Simulation summary

compound & symmetry & case & theory & remark & result \\
\hline
4H-silicon carbide & - & C-on-Si antisite paired with Cl substituting for C, 4H polytype, charge 0, spin 1/2, on the hexagonal site of C and the quasi-cubic site of Si, about Cs symmetry, nucleus: Si with 3 C at 1.83 Å, 1 Cl at 2.51 Å and 2 Si at 2.64 to 2.65 Å, with the most spin & PBEsol on HSE06 geometries & the isotropic part lacks core polarization & Fermi-contact hyperfine coupling a for silicon-29 -112 MHz; anisotropic ²⁹Si hyperfine constant b (A∥ = a + 2b) -39.1 MHz \\
alpha-quartz SiO2 & P3221 & B on Si's site next to S on O's site, in its lowest form at each charge & hybrid DFT (HSE06) & the supercell may bias an open shell's anisotropy; not checked against measurements & rate of change of formation energy with (001) in-plane biaxial tensile strain at charge 0 -64 meV/%; minimum ∂E_form/∂ε over orientations, uniaxial tension along [100] with lateral relaxation, charge state 0 -81 meV/%; maximum ∂E_form/∂ε over orientations, uniaxial tension along [100] with lateral relaxation, charge state 0 8 meV/% \\
bilayer of α-In2Se3-type In2S3 (fourfold side up) on α-In2Se3-type In2S3 (fourfold side down) midway between AbBcA BaCcB and AbBcA CbAaC stacking & - & at -4% biaxial strain, sites lettered from the bottom, anions in capitals & optB86b-vdW & not checked against measurements; a layer's own planes slip at some shifts, so it may keep its form only by symmetry & energy difference relative to the AbBcA BaCcB stacking configuration 16.72 meV per unit cell; interlayer separation measured between the facing planes of atoms 3.089 Å \\
ZnO:Al with compensating cation vacancies, layered hexagonal with the layers fixed flat, cation-site fractions 4.17% Al and 2.08% vacant & - & stress-free, one quasi-random Zn45Al2O48 cell & DFT (PBEsol) & not checked against measurements & ΔE vs. wurtzite (B4) 104.9 meV per formula unit \\
H3PO4 attack on a Si(OH)3-OSi(OH)3 cluster representing SiO2 with Si–O bond rupture in aqueous medium & - & no further explicit waters, etchant at 1 mol/L, associative path & r²SCAN-D4/SMD//B3LYP-D4 & this method missed its lab check; the change with temperature is unreliable & log10 of the Eyring rate constant per bond (s⁻¹) at 80 °C and 1 M etchant 0.9; log10 of the Eyring rate constant per bond (s⁻¹) at 160 °C and 1 M etchant 1.4 \\
Si on Al's site with added H near the interface of amorphous Al2O3 on amorphous InGaZnO4 & - & 0.9 Å into the amorphous Al2O3 from interface 1 & hybrid DFT (HSE06) & one site in one model; shallow levels aren't counted; the passivant doesn't stay bonded at the defect & stable charge state across the a-InGaZnO4 band gap 2 e \\
amorphous In-Ga-Zn oxide (In:Ga:Zn = 1:1:2) & - & Zn atom (bonded to 4 O; 3.79 Å from the defect) at an O vacancy (charge +2; the missing O was bonded to 4 Zn; nearest metals Zn at 2.2 Å, Zn at 2.5 Å, Zn at 2.6 Å, Ga at 3.3 Å and Ga at 3.6 Å) & DFT (r2SCAN) & not checked against measurements; a learned potential made the glass; without the cell's charged background, about 0.2 eV higher per unit of positive charge; with the core hole its sign may differ & initial-state zinc 1s core-electron binding energy minus its mean value in the film without defects -0.18 eV; Zn 1s binding energy shift without final-state effects, relative to the same atom in the absence of the defect 0.08 eV \\
boron nitride (BN) & #216 & Rh substituting for B, with the pure elements as reservoirs & r²SCAN with HSE06 band edges & not converged with the cell's size; not checked against measurements & formation energy with the Fermi level at midgap 11.39 eV; energetically most favorable charge state, Fermi level halfway between VBM and CBM 0.00 e \\
Pca2_1 HfO2:(La,Si) with 12.5% La and 6.25% Si on the cation sublattice and 3.12% charge-compensating V_O on the O sublattice & - & stress-free, one quasi-random Hf26La4Si2O62 cell & r²SCAN+rVV10 & - & Born effective charge Z* of La (average) 4.28 e; Born effective charge Z* of Hf (average) 5.15 e; Born effective charge Z* of Si (average) 3.84 e; Born effective charge Z* of O (average) -2.56 e \\
the aqueous cleavage of the Si-N bond of SiF3-N(SiH3)2 (a cluster model of silicon nitride) by HF2⁻ & - & 6 further explicit waters, etchant at 1 mol/L, an alternative to the lowest path found, associative path & ωB97M-V/SMD//B3LYP-D4 & this method missed its lab check; rough, as a constrained structure stands in for a saddle; ωB97M-V's Si-N barriers are far below those from measured etch rates & overall free-energy barrier ΔG‡ (25 °C, largest climb from the reactants or any earlier minimum) 38.2 kJ/mol \\
m-hafnium oxide & - & La substituting for Hf paired with La substituting for Hf, charge -1, spin 1/2, about C1 symmetry, nucleus: Hf with 7 O at 2.05 to 2.24 Å, 2.15 Å from the atom with the most spin & PBEsol on HSE06 geometries & this charge is never the stable one & net unpaired spin inside the atomic Voronoi polyhedron -0.011 electrons \\
Br-doped 2H-WSe2 (P63/mmc) with 2.08% of Se sites substituted (6.7×10²⁰ cm⁻³) & - & bulk layered crystal, periodic array of neutral dopants, at the undoped r2SCAN+rVV10 lattice, no spin-orbit coupling & TASK on r²SCAN+rVV10 geometries & the same calculation in HSE06 missed its lab check & calculated E_g(charged) − E_g(neutral) for the undoped host with as many extra electrons in jellium -0.006 eV \\
bixbyite In2O3 & Ia-3 & Te on O's site, net spin 1 μB at charge +3 and 0 μB at charge +2, in a metastable form at charge +2 & DD-r²SCAN & it has rearranged away from the named sites; one charge is never the lowest (negative U); the host also self-traps holes; such values missed their lab check & vertical emission energy for recombination of a valence band hole with the defect in charge state +2 1.00 eV; E_abs for hole photoemission to the valence band from q = +3 (vertical) 3.22 eV \\
bilayer of ZrSSe (S-Zr-Se from the bottom) on PtSe2 in AbC AcB stacking & - & sites lettered from the bottom, anions in capitals, strained to a common lattice & optB86b-vdW & not checked against measurements; sensitive to the choice of valence shells & interlayer separation measured between the facing planes of atoms 3.030 Å \\
amorphous In-Zn oxide (In:Zn = 1:5) & - & Zn atom (with a share of the trapped electrons; neighbours O at 1.86, 1.92 and 1.93 Å; nearest metal Zn at 2.81 Å; 3.41 Å from the defect) at an O vacancy (charge 0; the missing O was bonded to 4 Zn; nearest metals Zn at 1.6 Å, Zn at 1.7 Å, Zn at 1.8 Å, Zn at 2.0 Å and Zn at 3.4 Å) & DFT (r2SCAN) & not checked against measurements; a learned potential made the glass; with the core hole its sign may differ & initial-state zinc 1s core-electron binding energy minus its mean value in the film without defects 0.76 eV; Zn 1s binding energy shift without final-state effects, relative to the same atom in the absence of the defect 0.47 eV \\
hydroxylated monoclinic ZrO2(-111), with 4.5 bridging OH per nm² & - & C atom (bonded to 3 H and C) of intact adsorbed butanal, coverage 0.75 per nm² & PBEsol ΔSCF on r²SCAN+rVV10 geometries & its lab check passed, but had no case like this; a bond of the surface opens & C 1s core-level binding energy (CLBE, from the surface's pre-adsorption vacuum level, aligned to one measured peak) 289.94 eV \\